Task: estimate the ωB97X-V result for the transition state for gas-phase ligand exchange between WF6 and AlI3 to give WF5I and AlFI2 (singlet path).
Answer: W-F distance (breaking bond) 2.97 Å, W-F Mayer bond order (breaking bond) 0.09, Al-I distance (breaking bond) 2.77 Å, Al-I Mayer bond order (breaking bond) 0.49, W-I distance (forming bond) 2.82 Å and W-I Mayer bond order (forming bond) 0.81

Task: estimate the LC-ωPBE-D3(BJ)/SMD//B3LYP-D4 result for the process SiF(OSiH3)3 + NH3 → HF + Si(NH2)(OSiH3)3 in the aqueous phase (undissociated molecules at 1 mol/L in pure water, no explicit solvent) (remark: checked against only a few measurements; the continuum hydrates HF too weakly).
Answer: Gibbs energy of reaction at 25 °C 71.0 kJ/mol